Simulation summary

MgCdHg4Te6 (space group P3m1) by PBEsol → elastic constant C44 11.28 GPa, Poisson's ratio (Hill average) 0.354, longitudinal speed of sound in a polycrystal 2.907 km/s, transverse speed of sound in a polycrystal 1.383 km/s, elastic Debye temperature 142.6 K